First-principles data

a free-standing (001) film of 4 cation layers cut from tetragonal (P42/nmc) Hf0.5Zr0.5O2, indexed on a 3.6 × 3.6 × 5.2 Å cell, Hf and Zr in alternate planes, with 2 H2O taken up on each face per 26 Å² cell by one-shot HSE06 on r2SCAN+rVV10 orbitals and geometries (remark: the same calculation in r2SCAN+rVV10 missed its lab check; it may have no barrier to the lower form; only metastable) → surface energy γ (mean of both faces, relative to the crystal and free H2O at 0 K) 0.13 J/m2, adsorption energy per H2O relative to the bare film (negative if favorable) -0.924 eV
M-phase (P21/c) HfO2 (010) film with 8 layers of metal ions and vacuum on both sides, bare by one-shot HSE06 on r2SCAN+rVV10 orbitals and geometries (remark: not checked against measurements) → surface energy γ (mean of both faces) 1.46 J/m2, energy measured from that of the bulk P21/c monoclinic structure 299.3 meV per cation
a free-standing (100) film of 8 cation layers cut from tetragonal (P42/nmc) ZrO2, indexed on a 3.6 × 3.6 × 5.2 Å cell, with 3 H2O taken up on each face per 37 Å² cell by PBEsol on r2SCAN+rVV10 geometries (remark: the same calculation in r2SCAN+rVV10 missed its lab check) → surface energy γ (mean of both faces, relative to the crystal and free H2O at 0 K) -0.26 J/m2
dinickel silicide (Ni2Si) (Pnma, No. 62), (100) slab, outer planes as cut: Ni/Si/Si/Ni at depths of 0.0/0.2/0.6/0.8 Å, axes: 5.0 × 3.7 × 7.0 Å by r2SCAN+rVV10//rev-vdW-DF2 (remark: not checked against measurements) → surface energy γ (at mid-range chemical potentials) 2.24 J/m2
diplatinum silicide (Pt2Si) (I4/mmm, No. 139), (301) slab, outer planes as cut: Si/Pt/Pt/Si at depths of 0.0/0.3/1.0/1.3 Å, axes: 4.0 × 4.0 × 6.0 Å by optB88-vdW//rev-vdW-DF2 (remark: not checked against measurements) → surface energy γ (at mid-range chemical potentials) 1.72 J/m2
zirconium disilicide (ZrSi2) (Cmcm, No. 63), (011) slab, outer planes as cut: Si2/Zr/Si/Si at depths of 0.0/0.5/0.7/1.1 Å, axes: 3.7 × 14.8 × 3.7 Å by r2SCAN+rVV10//rev-vdW-DF2 (remark: not checked against measurements; the surface reconstructs far from this termination) → surface energy γ (at mid-range chemical potentials) 1.80 J/m2
free-standing rock-salt (Fm-3m) MgO(110) slab with 10 cation layers, 2×2 cell, with 1 × (O replaced by 2 Cl) on each face per 50 Å² cell by one-shot HSE06 on r2SCAN+rVV10 orbitals and geometries (remark: not checked against measurements) → surface energy γ (mean of both faces, relative to the crystal and free HCl and H2O at 0 K) 1.34 J/m2, energy relative to the bulk rock salt (Fm-3m) phase and free HCl and H2O at 0 K 207.1 meV per cation, surface reaction energy for HCl on the bare film, per O swapped for 2 Cl with H2O eliminated (negative if downhill) -3.316 eV, ionisation energy minus that of the adsorbate-free film (taken from the bulk valence band edge, mean of both sides) 1.28 eV
Rh2Si (Pnma, No. 62), (012) slab, outer planes as cut: Si/Si/Rh/Rh at depths of 0.0/0.2/0.4/0.5 Å, axes: 5.5 × 3.9 × 7.4 Å by RPBE//rev-vdW-DF2 (remark: not checked against measurements) → surface energy γ (at mid-range chemical potentials) 1.84 J/m2
titanium monosilicide (TiSi) (Pnma, No. 62), (210) slab, outer planes as cut: Ti2/Ti2/Si2/Si2 at depths of 0.0/0.5/0.6/2.3 Å, axes: 6.5 × 3.6 × 5.0 Å by rev-vdW-DF2 (remark: not checked against measurements) → surface energy γ (at mid-range chemical potentials) 3.18 J/m2, surface energy γ (Si-poor limit) 3.04 J/m2, surface energy γ (Si-rich limit) 3.33 J/m2
free-standing brookite TiO2(111) slab with 5 cation layers, indexed on a 9.2 × 5.4 × 5.1 Å cell, bare by r2SCAN on r2SCAN+rVV10 geometries (remark: not checked against measurements) → surface energy γ (mean of both faces) 1.00 J/m2, absolute difference in E_vac between the top and bottom surfaces 0.00 eV
a free-standing (100) film of 6 cation layers cut from body-centred tetragonal (P42/mnm) AlN, indexed on a 5.3 × 5.3 × 3.1 Å cell, bare by r2SCAN+rVV10 (remark: not checked against measurements) → surface energy γ (mean of both faces) 1.94 J/m2, energy relative to bulk wurtzite (P63mc) 400.7 meV per cation, energy of the crystal that it was cut from relative to the bulk wurtzite (P63mc) phase 71.5 meV per cation, absolute difference in E_vac between the top and bottom surfaces 0.00 eV
free-standing (11-20) film of 8 cation layers cut from hexagonal (P-3m1) La2O3, indexed on a 3.9 × 3.9 × 6.1 Å cell, bare by PBEsol on r2SCAN+rVV10 geometries (remark: not checked against measurements) → surface energy γ (mean of both faces) 1.07 J/m2, energy relative to the bulk hexagonal (P-3m1) phase 346.0 meV per cation, absolute difference in E_vac between the top and bottom surfaces 0.01 eV
IrSi (Pnma), (201) surface, outer planes as cut: Si/Si/Ir/IrSi at depths of 0.0/0.4/0.7/0.9 Å, axes: 5.6 × 3.3 × 6.3 Å by r2SCAN+rVV10//rev-vdW-DF2 (remark: not checked against measurements) → surface energy γ (at mid-range chemical potentials) 2.91 J/m2
a free-standing (-201) film of 6 cation layers cut from β (C2/m) Ga2O3, indexed on a 12.2 × 3.0 × 5.8 Å cell, 2×1 cell, with 2 NH3 taken up on each face per 45 Å² cell by r2SCAN on r2SCAN+rVV10 geometries (remark: not checked against measurements) → surface energy γ (mean of both faces, relative to the crystal and free NH3 at 0 K) 0.23 J/m2, energy relative to the bulk β (C2/m) phase and free NH3 at 0 K 52.6 meV per cation, adsorption energy per NH3 relative to the bare film (negative if favorable) -1.196 eV
freestanding (0001)-oriented film of wurtzite ZnO (P63mc, 3 cation layers thick), 2×2 cell, with 1 × (O²⁻ added on the positive face and O²⁻ taken off on the negative face) per 36 Å² cell by PBEsol on r2SCAN+rVV10 geometries (remark: not checked against measurements) → surface energy γ (mean of both faces) 1.44 J/m2, energy relative to bulk wurtzite (P63mc) 541.8 meV per cation, vacuum level offset ΔE_vac (positive polar face minus negative polar face) -0.20 eV
freestanding (10-10)-oriented α-Al2O3 (corundum structure, R-3c) film 13 cation layers thick, indexed on a 4.8 × 4.8 × 13.0 Å cell, bare by r2SCAN on r2SCAN+rVV10 geometries (remark: not checked against measurements) → surface energy γ (mean of both faces) 2.40 J/m2, energy relative to the bulk α (corundum, R-3c) phase 354.5 meV per cation, absolute difference in E_vac between the top and bottom surfaces 0.00 eV
free-standing SnO2 in the rutile structure (P42/mnm, (101) slab, thickness = 6 cation layers), at -2% biaxial strain, bare by LDA on r2SCAN+rVV10 geometries (remark: not checked against measurements) → surface energy γ (mean of both faces, relative to the equally strained crystal) 1.75 J/m2, energy relative to the bulk rutile (P42/mnm) phase without strain 490.4 meV per cation, energy of the equally strained crystal that it was cut from relative to the bulk rutile (P42/mnm) phase without strain 16.0 meV per cation, absolute difference in E_vac between the top and bottom surfaces 0.00 eV
cobalt disilicide (CoSi2) (Fm-3m, No. 225), (311) slab, outer planes as cut: Co/Si/Si/Co at depths of 0.0/0.4/1.2/1.6 Å by RPBE//rev-vdW-DF2 (remark: not checked against measurements) → surface energy γ (at mid-range chemical potentials) 2.12 J/m2
tantalum disilicide (TaSi2) (P6_422, No. 181), (10-12) slab, outer planes as cut: Si/TaSi/Ta/TaSi at depths of 0.0/0.4/0.8/1.3 Å by r2SCAN+rVV10//rev-vdW-DF2 (remark: not checked against measurements) → surface energy γ (at mid-range chemical potentials) 2.99 J/m2
vanadium trialuminide (VAl3) (I4/mmm, No. 139), (213) slab, outer planes as cut: Al/V/Al/Al at depths of 0.0/0.4/0.7/1.1 Å, axes: 3.8 × 3.8 × 8.3 Å by optB88-vdW//rev-vdW-DF2 (remark: not checked against measurements) → surface energy γ (at mid-range chemical potentials) 1.92 J/m2
cobalt monosilicide (CoSi) (P2_13, No. 198), (110) slab, outer planes as cut: Co/Co/CoSi/Si at depths of 0.0/0.2/0.9/1.5 Å by rev-vdW-DF2 (remark: not checked against measurements) → surface energy γ (at mid-range chemical potentials) 3.29 J/m2, surface energy γ (Si-poor limit) 3.05 J/m2, surface energy γ (Si-rich limit) 3.54 J/m2